Computed values

La-Co-Rh-Ir compound La6CoRh2Ir (R3) by r2SCAN meta-GGA → n(La 5d) per atom summed over filled states 2.1, occupied La 5d band centre relative to E_F -1.99 eV, n(La 4f) per atom summed over filled states 0.2, occupied La 4f band centre relative to E_F -1.87 eV, n(Co 3d) per atom summed over filled states 8.0, occupied Co 3d band centre relative to E_F -1.32 eV
LuIn2Sn (P4/mmm) by r2SCAN meta-GGA → n(Lu 5d) per atom summed over filled states 2.4, occupied Lu 5d band centre relative to E_F -2.80 eV, n(Lu 4f) per atom summed over filled states 14, occupied Lu 4f band centre relative to E_F -5.77 eV, n(In 5s) per atom summed over filled states 1.1, occupied In 5s band centre relative to E_F -5.55 eV